Calculated properties

HISS run on Au6 Ni1 Pd1 (100) surface [I4/mmm, tetragonal], 10.1 Å film (remark: doubtful: it includes the strain energy of another functional's geometry) finished: specific surface energy = 1.2 J/m^2